Calculated properties

Sr2La6O11 (strontium lanthanum oxide) (space group C2/m) by DFT (r2SCAN) -> E_form -3.47 eV atom⁻¹
MnScAlO4 (manganese scandium aluminum oxide) (space group R3m) by r²SCAN+U+rVV10 -> E_form -3.15 eV atom⁻¹
ReVSi2As2 (space group P21/m), nonmagnetic calculation by DFT (r2SCAN) -> E_form -0.31 eV atom⁻¹
Ba5Ge3 (barium germanide) (space group I4/mcm) by DFT (r2SCAN) -> E_form -0.64 eV atom⁻¹
Ta5Ni2Ge3 (space group P1) by DFT (r2SCAN) -> E_form -0.33 eV atom⁻¹
infinite-layer CuCaO2 by DFT (r2SCAN) -> E_form -2.00 eV atom⁻¹
intermetallic GdRhBi (space group Pnma) by DFT (r2SCAN) -> E_form -0.78 eV atom⁻¹
h-W2N3 by DFT (r2SCAN) -> E_form -0.19 eV atom⁻¹
MoBr2Cl4 (space group C2/m) by HSEsol -> E_form -0.65 eV atom⁻¹
CsKTeBr4 (space group Pmmm) by DFT (r2SCAN) -> E_form -1.30 eV atom⁻¹
HfOs (space group Pm-3m) by DFT (r2SCAN) -> E_form -0.77 eV atom⁻¹ [observed: formation enthalpy -93.4 kJ/mol]
rock-salt SnTe by rev-vdW-DF2 -> E_form -0.31 eV atom⁻¹ [observed: formation enthalpy -61.2 kJ/mol (NaCl structure (B1), 298 K)]
Gd4Cu2S7 (space group C2/m) by DFT-PBE -> E_form -1.62 eV atom⁻¹
cryolite (AlNa3F6) by PBE0 -> E_form -3.28 eV atom⁻¹ [observed: formation enthalpy -3284 kJ/mol (cryolite, 298 K)]
NiCO3 (space group R-3c) by DFT-PBE -> E_form -1.10 eV atom⁻¹ [observed: formation enthalpy -694.5 kJ/mol (298.15 K)]
Li3ZnAlS4 (lithium zinc aluminum sulfide) (space group P21) by r²SCANh -> E_form -1.37 eV atom⁻¹
NiO(OH) (space group Pmn21) by r²SCAN+U -> E_form -1.01 eV atom⁻¹ [observed: NiO(OH) (phase not stated): formation enthalpy -391.2 kJ/mol, or -1.014 eV/atom (298 K)]
CrLaSe2Cl (space group Cmcm) by DFT (r2SCAN) -> E_form -1.72 eV atom⁻¹
BaAl2Ge4 (barium aluminum germanide) (space group I4/mmm) by DFT (r2SCAN) -> E_form -0.27 eV atom⁻¹
LiAgO2 (space group Imm2) by DFT (r2SCAN) -> E_form -0.82 eV atom⁻¹
CuCa2KO2Cl3 (space group Amm2) by DFT (r2SCAN) -> E_form -2.27 eV atom⁻¹
Ba2NiRhO6 (barium nickel rhodium oxide) (space group Fm-3m) by r²SCAN+U -> E_form -1.90 eV atom⁻¹
intermetallic Zr3Ti2Bi3 (space group P63/mcm) by DFT (r2SCAN) -> E_form -0.33 eV atom⁻¹
LiSr2PdH6 (lithium strontium palladium hydride) (space group Fm-3m) by DFT (r2SCAN) -> E_form -0.51 eV atom⁻¹
intermetallic Nb3Ga2 (space group P4/mbm) by DFT-PBE -> E_form -0.36 eV atom⁻¹
ScNi3Be (space group Pm-3m) by DFT (r2SCAN) -> E_form -0.18 eV atom⁻¹
intermetallic Ba3Al7 (space group Cmcm) by DFT (r2SCAN) -> E_form -0.25 eV atom⁻¹
K2HfI6 (space group Fm-3m) by r²SCAN+rVV10 -> E_form -1.32 eV atom⁻¹
Rh3Si2 (space group P-3m1) by DFT (r2SCAN) -> E_form -0.86 eV atom⁻¹
Na6Sn2Se7 (sodium tin selenide) (space group C2/c) by r²SCAN+rVV10 -> E_form -1.01 eV atom⁻¹
BaCa2As2 (barium calcium arsenide) (space group P-3m1) by DFT (r2SCAN) -> E_form -1.42 eV atom⁻¹
Na(HF)2F·H2O (space group C2/m) by r²SCAN+rVV10 -> E_form -1.80 eV atom⁻¹